{"compound": "reaction CoSi(s) + CoCp2(g) → Co2Si(s) + 15/2 C(s) + 5/2 CH4(g)", "method": "r2SCAN+rVV10//rev-vdW-DF2", "remark": "this method missed its lab check, putting depositions too far uphill", "E_elec(products) − E_elec(reactants) [eV]": -5.13, "reaction free energy ΔG(T = 200 °C, p_i = 1 bar for each gas) [eV]": -5.80, "reaction free energy ΔG(T = 300 °C, p_i = 1 bar for each gas) [eV]": -5.93, "reaction free energy ΔG(T = 400 °C, p_i = 1 bar for each gas) [eV]": -6.04}
{"compound": "theta-aluminum oxide", "system": "(Fe_Al–V_Al) defect complex, in the lowest form on its migration path", "method": "DFT (r2SCAN)", "remark": "a rival form or path lies close; not checked against measurements", "Ω_rel for q = -3 with E_F at the valence-band maximum [Å3]": 6.0, "V_rel (q = -3, E_F = CBM) [Å3]": -15.6}
{"compound": "amorphous In-Zn oxide (In:Zn = 1:3)", "system": "O atom (bonded to 1 In and 3 Zn; 3.52 Å from the defect) at an O vacancy with one H 3.5 Å away (charge -1; as H on metal; the missing O was bonded to 1 In and 3 Zn; the metals nearest to the vacant site are Zn at 1.5 Å, Zn at 2.0 Å, Zn at 2.1 Å, In at 2.1 Å and In at 3.5 Å)", "method": "DFT (r2SCAN)", "remark": "not checked against measurements; a learned potential made the glass; it may ionize in a larger cell; metals trap two of the electrons, and in HSE06 such forms are almost never as stable as charge +1; without the cell's charged background, about 0.2 eV higher per unit of positive charge; with the core hole its sign may differ", "initial-state oxygen 1s core-electron binding energy minus its mean value in the film without defects [eV]": -0.14, "initial-state O 1s core-level shift (CLS) from the same atom's binding energy in the pristine structure [eV]": -0.05}
{"compound": "amorphous HfO2/amorphous InGaZn4O7 heterostructure", "system": "Ga atom (bonded to 3 O at 1.81 to 1.84 Å and 1 N at 1.91 Å; bonded to the added N; 4.9 Å into the amorphous InGaZn4O7 from the interface) at N on O's site with added H (charge 0; 6.8 Å into the amorphous InGaZn4O7 from the interface) in a stack", "method": "hybrid DFT (HSE06)", "remark": "one small model of the interface", "IAO partial charge on Ga in the ground state [e]": 0.92}